Calculated properties

diamond (C), N on a lattice site, charge 0, spin 1/2, about C3v symmetry, nucleus: C with 4 C at 1.53 to 1.55 Å, 2.35 Å from the atom with the most spin, mean of 3 alike | r2SCAN on HSE06 geometries (remark: in a test radical the isotropic part was over 25% off the all-electron value) | isotropic ¹³C hyperfine coupling constant 38.5 MHz | b(¹³C) (where A∥ = a + 2b) 3.09 MHz
gaseous TeH(NEtMe)⁺, doublet, cation of: (ethylmethylamido)hydridotellurium | ωB97X-D3(BJ) (remark: the ion is at best metastable) | Hirshfeld charge on Te 0.53 e | Hirshfeld charge of the lone H atom attached to the central Te atom 0.05 e | sum of Hirshfeld atomic charges over the ethylmethylamido ligand 0.42 e | Hirshfeld spin density on Te 0.43 | net Hirshfeld spin population at the lone H ligand of the central Te 0.01 | Hirshfeld spin on the ethylmethylamide ligand 0.56
amorphous InGaZnO4, In atom (bonded to 6 O; 2.51 Å from the defect) at interstitial H (charge -1; as a hydroxyl; nearest metals In at 2.5 Å, In at 2.5 Å, In at 2.6 Å, Zn at 2.9 Å and Ga at 3.1 Å) | LAK on r2SCAN geometries (remark: such values missed their lab check, which had only other elements; a learned potential made the glass; metals trap two of the electrons, and in HSE06 such forms are almost never as stable as charge +1; includes a lasting rearrangement of the glass) | ¹¹⁵In nuclear quadrupole coupling constant (C_Q) 133 MHz
adsorbed AlCl2 on Al-terminated RuAl(100) | rev-vdW-DF2 (remark: this method missed its lab check) | formation energy (reference species: Al(s), HCl(g), H2(g)) -3.10 eV
clean AlN(10-10), reaction Zn (adatom) + Al (top layer) → Zn (top layer) + Al (adatom) (an adatom's exchange into the top layer), 1.23 nm² cell | ωB97M-V//r2SCAN+rVV10 (remark: not checked against measurements) | reaction barrier 2.34 eV | reverse activation barrier E_a(rev) 0.76 eV
gas-phase dissociative electron attachment e⁻ + GeMeF2 → GeMeF + F⁻ | ωB97M-V//ωB97X-D3(BJ) (remark: not checked against measurements) | reaction threshold energy from thermochemistry at 0 K 0.46 eV
diamond-cubic Ge in Fd-3m, I on Ge's site | DD-RSH-CAM (remark: an unsure finite-size correction; a charge may not be stable; spin-orbit coupling matters here, and is left out; this method missed its lab check) | (+2/+1) CTL above the VBM 0.19 eV | (+2/+1) CTL below the CBM 0.53 eV
TiSi2 in Fddd, (101) surface, axes: 4.8 × 8.3 × 8.5 Å | optB88-vdW//rev-vdW-DF2 (remark: not checked against measurements; in this method the crystal is unstable against its neighbouring phases) | surface energy γ 1.9 J/m^2
rock-salt MgO with 2 Be for Mg in 16 formula units, one quasi-random cell, (111) film at -1% biaxial strain, space group P1, pseudocubic axes a ≤ b ≤ c, single domain at 0 K and fixed strain | r2SCAN+rVV10 with PBEsol's Born charges and ε∞ (remark: this method missed its lab check; r2SCAN+rVV10 misses the rise in permittivity seen in real (Be,Mg)O films) | mean static dielectric constant ε_0 9.53 | static out-of-plane permittivity 9.30 | static ε_r (E ∥ a) 9.26 | static permittivity ε_b 9.32 | zero-frequency relative permittivity for E ∥ c 10.0
the reaction Co(CH2CCH2)(CO)* → Co(CH2CCH2)* + CO* on Co(0001) | rev-vdW-DF2 | d_TS(Co-C), breaking bond 2.96 Å | imaginary frequency of the transition state (magnitude, rigid slab) 73 cm-1 | net Bader charge of the adsorbate at the transition state -0.86 e | zero-point energy correction to the forward activation energy -0.02 eV
rock salt GaN with Zn on 12.5% of the cation sites and Mo on 4.17% of the cation sites, stress-free, one quasi-random Ga40Zn6Mo2N48 cell | r2SCAN+rVV10 (remark: this method missed its lab check) | ΔE vs. wurtzite (B4) 737.2 meV per formula unit
the gas-phase dissociation BCl2(NHtBu) → BCl(NHtBu) + Cl | r2SCAN-D4//ωB97X-D3(BJ) (remark: not checked against measurements) | bond dissociation energy at 0 K 4.94 eV
gas-phase reaction Sc(dmap)3 + H2O → Sc(OH)(dmap)2 + Hdmap, dmap: 1-dimethylamino-2-propoxo | transition-state theory on r2SCAN-D4//PBE0-D3(BJ) (remark: not checked against measurements; the saddle lies below the separated products; the reactants first form a complex; the barrier from the reactants' complex may be much higher) | log10 k_eff (s⁻¹) per molecule at 100 Pa co-reactant pressure and 200 °C 3.9 | log10 k_eff (s⁻¹) per molecule at 100 Pa co-reactant pressure and 300 °C 3.5 | log10 k_eff (s⁻¹) per molecule at 100 Pa co-reactant pressure and 400 °C 3.2
gaseous Y(NMe2)3 | PBE0-D3(BJ) | dipole moment of the molecule, μ 0.42 D | HOMO energy level -5.44 eV | computed E_LUMO − E_HOMO 4.24 eV | ZPE 634.8 kJ/mol | standard molar entropy at 298 K 531 J/(mol K) | harmonic frequency of the strongest IR band 2944 cm-1
CpH adsorbed on Mo/Si-terminated tetragonal MoSi2(110) | rev-vdW-DF2 | ΔE_ZPE upon adsorption 0.03 eV | net charge of the adsorbed species by Bader analysis -1.43 e | work function change upon adsorption at one adsorbate per 1.25 nm² -0.36 eV | wavenumber of the stiffest harmonic adsorbate mode 3078 cm-1
amorphous mixed oxide of indium, gallium and zinc in the atomic proportions 1:4:1, Ga atom (with a share of the trapped electrons; neighbours O at 1.91, 1.94, 1.96 and 2.17 Å; nearest metal Ga at 2.96 Å; 1.65 Å from the defect) at an O vacancy (charge 0; the missing O was bonded to 3 Ga; nearest metals Ga at 1.5 Å, Ga at 1.7 Å, Ga at 2.3 Å, Ga at 3.1 Å and Zn at 3.1 Å) | r²SCAN (remark: such values missed their lab check; a learned potential made the glass) | ⁷¹Ga quadrupolar coupling constant C_Q -9.9 MHz | EFG asymmetry parameter η 0.31